Calculated properties

H-phase Ti2AlC; DFT (PBEsol); density of states within about 0.2 eV of the Fermi energy: 0.336 states/eV per atom
Ga2AlP2Sb (I-4m2, #119); r²SCAN0; calculated smallest valence-to-conduction band gap at the same k-point: 2.080 eV
HfZrSe2Te2 (P-3m1); r²SCAN+D3(BJ); V/N: 28.0 A^3/atom
Rh8CoNi intermetallic (P2/m, #10); v2-sregTM; net spin moment: 0.31 μ_B/atom
cesium gold iodide (Cs3Au2I) (Immm, #71), using the Cs3Au2Br cell parameters; DFT (PBEsol); softest optical mode frequency at q = 0 (negative if unstable): 22.37 cm-1
YMn2SiP (I4mm, #107); DFT (PBEsol); compression modulus: 158 GPa
CuSn2 intermetallic (Fm-3m, #225); DFT (PBEsol) (remark: doubtful); density of states within about 0.2 eV of the Fermi energy: 0.499 states/eV per atom; Fermi-surface average of v_F: 10.73 10⁵ m/s
AgAlSiSe4 (I-4, #82), +2% uniaxial strain parallel to [001]; DFT (PBEsol); V/N: 23.8 A^3/atom
C2MgN2S2 (P21/c); r²SCAN+D3(BJ); ⟨d⟩ from the Mg site to its 2 NNs: 2.053 Å
ZnGaAlS2O2 (C2, #5); r2SCAN meta-GGA; softest optical mode frequency at q = 0 (negative if unstable): 109.1 cm-1
CaLa2AuAl3Ge2 (Amm2); HSE06 hybrid DFT; calculated band gap: 0.00 eV
Cs2Na2Mg4Sb3As (I4mm, #107); PET-MAD-S 1.6 (machine-learned potential); excess enthalpy over a mechanical mixture of P4mm CsNaMg2Sb2 and P4mm CsNaMg2As2: 14.07 meV/atom
NiAu3 intermetallic (C2/m, #12); HSE06 hybrid DFT; calculated band gap: 0.00 eV
In3Bi2 intermetallic (P-3m1, #164); DFT (PBEsol); V/N: 31.4 A^3/atom
gallium aluminum telluride (GaAlTe3) (R3c, #161); DFT-LDA (remark: without LO-TO splitting); highest-frequency Γ mode without LO–TO splitting: 264 cm-1
HfTiMoNi intermetallic (F-43m, #216); DFT (PBEsol); Θ_D (elastic): 367.8 K
strontium zinc oxide (R-3m, #166); DFT (PBEsol); E_form: -1.96 eV/atom
scandium indium nitride (Sc3InN4) (Pm-3m, #221), -3% uniaxial strain parallel to [111]; PBEsol on HSE06 bands + SOC; orientation-averaged electron mobility at 300 K: 372.0 cm²/Vs; electron mobility along the stress direction at 300 K: 378.9 cm²/Vs; electron mobility μ_e at 300 K averaged over directions normal to the stress axis: 368.6 cm²/Vs; p-type carrier mobility at 300 K (orientational average): 235.1 cm²/Vs; longitudinal hole mobility μ_h (along the stress, T = 300 K): 223.9 cm²/Vs; 300 K mobility of holes averaged over directions perpendicular to the stress: 240.7 cm²/Vs
L12 Ag3In, uniaxially strained by +1% along [111], zero transverse strain; BEEF-vdW (remark: without LO-TO splitting); highest-frequency Γ mode without LO–TO splitting: 131 cm-1
strontium zirconium titanium oxide (Sr2ZrTiO6) (C2/m, #12), under biaxial strain of -0.8% in the (001) plane; DFT (PBEsol); calculated smallest valence-to-conduction band gap at the same k-point: 2.748 eV
SnGe2O6 (P-31m, #162); SevenNet-l3i5 (machine-learned potential) (remark: without LO-TO splitting); highest-frequency Γ mode without LO–TO splitting: 697 cm-1
indium gallium aluminum nitride (InGaAl2N4) (I-42m, #121), under biaxial strain of -2.4% in the (001) plane; PET-OMat-S (machine-learned potential); strain energy: 10.69 meV/atom; direction-averaged in-plane stress σ_ip (positive for tension): -6.082 GPa
rubidium potassium aluminum fluoride (RbKAlF5) (Pmmm, #47); r²SCAN+D3(BJ)-ATM; V/N: 16.8 A^3/atom
Ta3W5 intermetallic (I-4m2, #119); PET-OMAD-S (machine-learned potential); E_form: -0.07 eV/atom
calcium tantalum oxide (Ca4Ta2O9) (P63/m, #176); DFT (PBEsol); E_form: -3.11 eV/atom
CsAuZnTe2 (Cmme); DFT-LDA; E_form: -0.53 eV/atom
zirconium niobium vanadium nitride (Zr2Nb2VN5) (P3m1, #156); DFT-LDA; density of states within about 0.2 eV of the Fermi energy: 0.368 states/eV per atom
CaGe2Si2 (P63/mmc); DFT (PBEsol); E_form: -0.15 eV/atom
magnesium zinc sulfide (MgZn3S4) (Pm, #6); PBEsol+U; V/N: 19.7 A^3/atom
NaYSeTe (I212121, #24); DFT (PBEsol) (remark: doubtful: it relaxed to a cell whose proportions differ from the given one's by over 8%; without LO-TO splitting); highest-frequency Γ mode without LO–TO splitting: 230 cm-1
HfVS2Se2 (C2/m, #12); rVV10; V/N: 21.8 A^3/atom
Nb2O3 (C2/c); HSE12s+SOC; density of states within about 0.2 eV of the Fermi energy: 0.165 states/eV per atom